With MACE-MPA-0 (machine-learned potential), we obtain for a (0001)-oriented surface of Fe2O3 (R-3c) (4.4 Å thick) a surface energy per unit area of 0.9 J/m2. In experiments on Fe2O3 (haematite, R-3c), the mean surface energy is 1.357 J/m² (surface free energy in vacuo). With DFT-PBEsol, we obtain for RuCoIr2Si8 (Cmmm) an Ir–neighbour distance averaged over the 8 closest atoms of 2.462 Å. With DFT-PBE, we obtain for PtNi3 (C2/c) a volume per atom of 12 Å3/atom. With rVV10, we obtain for SnGeSb4Se4Te4 (Cm) a density of 5.820 g/cm³, an avg. NN distance r_NN of 2.907 Å, a unit cell dimension a of 27.31 Å, a unit-cell edge length b of 4.267 Å, a length of lattice vector c of 7.397 Å and an angle β between the conventional lattice vectors a and c of 95.11 degrees.